DFT results

1. cubic NiAl (space group Pm-3m), vacancy-mediated Ag diffusion, Al-site substitutional–vacancy pair, vacancy also on the Al site: optB86b-vdW on r2SCAN geometries (remark: the same calculation in r2SCAN missed its lab check) activation energy of diffusion at a fixed vacancy concentration 1.91 eV
2. cubic RuAl (space group Pm-3m), vacancy-mediated Pt diffusion, Ru-site substitutional–vacancy pair, vacancy also on the Ru site: RPBE on r2SCAN geometries (remark: the same calculation in r2SCAN missed its lab check) activation energy of diffusion at a fixed vacancy concentration 2.09 eV